## orthorhombic (NH4)2CrF5 in Pnma
r²SCAN+U+rVV10 results
site moments (Cr): 2.39 μB